Mg3Zn4Si2 [P-62m, No. 189] by PBEsol → bulk modulus B0 74 GPa
Fr4CaP2 [R-3m, No. 166] by PBEsol → bulk modulus B0 12 GPa
C18H19F2FeN6O3S2 [Cc, No. 9] by r²SCAN+rVV10 (remark: doubtful: the run may have ended in a false, metastable or unconverged electronic or spin state) → bulk modulus B0 17 GPa
Ca6SO2Cl6 [P-31m, No. 162] by SevenNet-l3i5+D3(BJ) (machine-learned potential) → bulk modulus B0 32 GPa
Gd3Pb7 [Cmmm], on the lattice of Gd3Sn7 by MACE-MPA-0 (machine-learned potential) → bulk modulus B0 74 GPa
AlB2N2P [P3m1, No. 156] by PET-OMAD-S (machine-learned potential) → bulk modulus B0 203 GPa
In2GaAlO6 [Cm, No. 8] by SevenNet-0 (machine-learned potential) → bulk modulus B0 107 GPa
Ga2AlAs3 [C222, No. 21] by GAM → bulk modulus B0 55 GPa